DFT results

According to transition-state theory on ωB97M-V//r2SCAN+rVV10, the reaction O-[C3H9Si]* + Ru(EtCp)2 → O-Ru(EtCp)* + [C3H9Si]EtCp (Ru(EtCp)2 = bis(ethylcyclopentadienyl)ruthenium) at a full inhibitor layer of (dimethylamino)trimethylsilane (bound by SiMe3(NMe2) + H* → SiC3H9* + C2H7N; 2.8 per nm²) on amorphous SiO$_{2}$ surface bearing 4.1 OH groups per nm² (1.45 nm² cell, gas at 10 Pa) (remark: not checked against measurements; from a constrained structure, not a true saddle; one patch of a glass that a learned potential made; the slab has a lower form; with estimated vibrations) has a common logarithm of the forward reaction rate coefficient (per second, from the adsorbed state) at 250 °C of -37.4.